Computed values

Crystal & System & Method & Remark & Average AIM (Bader) charge of Sr [e] & Average AIM (Bader) charge of Hf [e] & Average AIM (Bader) charge of Zr [e] & Average AIM (Bader) charge of O [e] \\
\hline
Pca2₁ Hf$_{0.5}$Zr$_{0.5}$O$_2$ with 6.25% Sr on cation sites, compensated by vacancies on 3.12% of O sites & lattice-matched to the polar phase's (111) plane under +2% biaxial strain, own minimum-energy orientation, cation disorder from a single Hf$_{15}$Zr$_{15}$Sr$_2$O$_{62}$ SQS & r2SCAN+rVV10 & the best-oriented polar phase is strongly distorted & 1.60 & 2.72 & 2.68 & -1.36 \\